Computed values

Within PBE+D3(BJ), a 2D form of ordered In$_{0.5}$Ga$_{0.5}$Se (Pmn2$_{1}$) (2 layers) is found to have an average nearest-neighbor distance ⟨d$_{NN}$⟩ of 2.510 Å, a distance between the outermost atomic planes of 13.32 Å and a mean interlayer d-spacing of 8.169 Å.
Within r2SCAN, Mg$_{\mathrm{Ag}}$ in B2 AgSc (1 in 16) is found to have an a-axis lattice constant of 3.427 Å, an average bond length at the dopant site (8 nearest neighbors) of 3.035 Å and a change in average atomic volume of 0.770 %.
GeCSi$_{6}$ (Cm) was studied in PET-OMat-S (machine-learned potential), where its volume equals 18 Å3/atom.
Substitutional Sb on the Sn site (site 1 of 2) in BeCdSn<sub>2</sub>P<sub>4</sub> (I-4, No. 82) (1 out of 8) was studied in r2SCAN+D3(BJ), where its substitution energy E$_{sub}$ equals 1.6 eV.
Al$_{\mathrm{In}}$ in InSc$_{2}$N$_{3}$ (P$\bar{3}$m1) (1 in 6) was studied in PBE, where its a-axis lattice constant equals 3.226 Å, its c lattice constant equals 15.70 Å, its average bond length at the dopant site (6 nearest neighbors) equals 2.159 Å and its change in average atomic volume equals -1.980 %.
Within r2SCAN+rVV10, Hf$_{12}$AsS$_{20}$Se$_{3}$ (R3) is found to have a highest spin moment of any atom of 0.273 μ_B.
Within r2SCAN, a (0 0 1) slab of NbTiN$_{2}$ (I4$_{1}$/amd) (8.6 Å film) is found to have a WF of 2.8 eV.
Within PBE, a (0001) slab of delta-Al$_{3}$Ni$_{2}$ (19.7 Å film) is found to have an average nearest-neighbor distance ⟨d$_{NN}$⟩ of 2.437 Å, a distance between the top and bottom atomic planes of the slab of 18.06 Å and a shortest interatomic distance of 2.426 Å.
L12 Ag3Au (Pm-3m) was studied in PBEsol, where its mass density equals 12.97 g/cm³, its average nearest-neighbor distance ⟨d$_{NN}$⟩ equals 2.867 Å, its a-axis lattice constant equals 4.055 Å, its average distance from Au to its 12 nearest neighbors equals 2.867 Å and its average distance from Ag to its 12 nearest neighbors equals 2.867 Å.
Va$_{\mathrm{O}}^{×}$ (site 3 of 4) in Hf$_{7}$Ba$_{2}$O$_{16}$ (R$\bar{3}$) (25-atom cell, from the pure elements) was studied in PBEsol (remark: doubtful), where its formation energy equals 6.4 eV.
A 2D form of P-AuBr (2 layers) was studied in r2SCAN+D3(BJ), where its cleaving energy equals 0.3 J/m^2.
Within MACE-MPA-0 (machine-learned potential), Sr$_{2}$Li$_{2}$CTe (Pmn2$_{1}$) (remark: doubtful: it relaxed to a cell whose proportions differ from the given one's by over 8%) is found to have a lowest ω$_{opt}$(Γ) (< 0 if imaginary) of 43.88 cm^-1.
A neutral Sn-on-Ge antisite in Si4GeSn3 (Cm) (32-atom cell, from the pure elements) was studied in PBE, where its formation energy equals 0.1 eV.
In$_{\mathrm{Mg}}$ (site 2 of 3) in SnMgO$_{2}$ (Pm) (1 in 6) was studied in r2SCAN+D3(BJ), where its substitution energy E$_{sub}$ equals 3.5 eV.
A (11$\bar{2}$0) slab of NiFeMn (P3m1) (3.6 Å film) was studied in r2SCAN, where its total magnetic moment per atom equals 2.5 μB per atom.
CdP$_{4}$ (P2$_{1}$/c) was studied in PET-OMat-S+D3(BJ) (machine-learned potential), where its formation energy equals -0.1 eV atom⁻¹.